PBE+D3(BJ) predicts that LiAlSn₂Sb₄ in I4̄ (3 GPa) has a cell volume per atom of 29.9 Å³ per atom.